{"formula": "InAl4Sb5", "sg": "Imm2", "case": "+3% biaxial strain in (001), no Poisson relaxation", "xc": "DFT-PBEsol", "E(ε) − E(0) [meV atom⁻¹]": 18.25, "⟨σ∥⟩ (tension positive) [GPa]": 3.029}
{"formula": "GaAl2N3", "sg": "P4/nmm", "case": "-1.2% biaxial strain in the (110) plane", "xc": "DFT-PBEsol", "softest optical mode frequency at q = 0 (negative if unstable) [cm-1]": 144.2, "average lattice thermal conductivity at 300 K [W/(m·K)]": 22.48, "basal-plane (⊥ c) lattice thermal conductivity at T = 300 K [W/(m·K)]": 25.48, "κL along the c axis at 300 K [W/(m·K)]": 16.49, "mean phonon thermal conductivity κph at 300 K, excluding phonon-isotope scattering [W/(m·K)]": 22.60}
{"formula": "PdNiF6", "sg": "R-3", "case": "[0001]–[11-20] shear strain: +2.25%", "xc": "DFT-r2SCAN", "remark": "without LO-TO splitting", "highest phonon wavenumber at q = 0 (without LO–TO splitting) [cm-1]": 579}
{"formula": "GeSn9", "sg": "R3m", "case": "+3% biaxial strain in (0001), no Poisson relaxation", "xc": "DFT-r2SCAN", "mean distance to the closest neighbouring atom [angstrom]": 2.833, "minimum first-shell coordination distance d_min of Ge [angstrom]": 2.690, "distance from germanium to the furthest atom in its first coordination sphere [angstrom]": 2.834}
{"formula": "KScC2O6", "sg": "R-3", "xc": "DFT-PBEsol", "softest optical mode frequency at q = 0 (negative if unstable) [cm-1]": 108.2, "relative permittivity εr (electronic contribution, averaged over directions)": 2.940, "n∞ (orientational average)": 1.715, "extraordinary minus ordinary refractive index": -0.290}
{"formula": "Lu2ZnTiO6", "sg": "R-3", "xc": "r²SCAN+D3(BJ)-ATM", "hole conductivity effective mass (directional harmonic mean) [mₑ]": 1.053}
{"formula": "SnPb2CGe2", "sg": "I-4m2", "xc": "DFT-r2SCAN", "cell volume per atom [Å³ per atom]": 26.3}
{"formula": "TiPtIn", "sg": "P63/mmc", "xc": "DFT-PBEsol", "bulk modulus K [GPa]": 161}
{"formula": "In5N3P2", "sg": "R-3m", "xc": "HISS", "cell volume per atom [Å³ per atom]": 15.2}
{"formula": "CaCoRuGe2", "sg": "I-4m2", "xc": "PET-OMat-S (machine-learned potential)", "remark": "without LO-TO splitting", "highest phonon wavenumber at q = 0 (without LO–TO splitting) [cm-1]": 298}
{"formula": "Fe6Al3VSi2", "sg": "Cmmm", "case": "uniaxial strain ε = -0.8% along [001]", "xc": "SCAN+rVV10", "average DOS within approximately ±0.4 eV of the Fermi level [states/eV per atom]": 0.675}
{"formula": "TiCuB", "sg": "P-3m1", "xc": "DFT-HSE06", "calculated electronic band gap [eV]": 0.00}
{"formula": "CaZn2Ag2", "sg": "I4/mmm", "xc": "DFT (LDA)", "average DOS within approximately ±0.2 eV of the Fermi level [states/eV per atom]": 0.442}
{"formula": "Mn", "sg": "R-3m", "case": "-1% biaxial strain in the (0001) plane", "xc": "DFT-HSE06", "softest optical mode frequency at q = 0 (negative if unstable) [cm-1]": 62.05}
{"formula": "K2SiCl6", "sg": "Fm-3m", "xc": "DFT-r2SCAN", "CBM effective mass [mₑ]": 0.54}
{"formula": "CoIrNi2Cu8", "sg": "I4/mmm", "xc": "DFT-PBEsol", "net magnetization [μB per atom]": 0.19}